| Crystal | System | Functional | Remark | Result |
|---|---|---|---|---|
| bare Cu(100) following nitrogen adsorption, 15.8 × 10¹⁴ cm⁻² N added | 1.01 nm² supercell | r2SCAN+rVV10 | a rebuilt layer, which a real surface needn't reach | back-bond scission count per cell 56 |
| SiCl₂⁺ + NCO dissociation channel of isolated SiCl₂(NCO)⁺ | - | ωB97M-V//ωB97X-D3(BJ) | not checked against measurements | ΔE_diss(0 K) 5.09 eV |
| rutile-structured TiO₂ with 2 gallium substituted for titanium and 1 missing oxygen atom per 8 formula units | +2% biaxially strained (001) film, most favorable arrangement found, P1 structure, a ≤ b in the ideal rutile setting | DFT-PBEsol | not checked against measurements; undoped rutile TiO2 comes out much too soft; includes local shifts around the defects | average polar displacement of Ti along a 0.074 Å; mean polar off-centring of titanium along the b axis 0.025 Å; site-averaged Ti polar displacement δ_c 0.078 Å |
| N_O in amorphous In-Ga oxide (In:Ga = 2:1) | O site, originally CN = 3 with r(O–Ga) = 1.87, 1.92 Å and r(O–In) = 2.24 Å | DFT-HSE06 | a learned potential made the glass; not checked against measurements, and a related check on crystals missed; one site in one model; may include the glass's own relaxation | (−/+) CTL above the VBM 2.19 eV |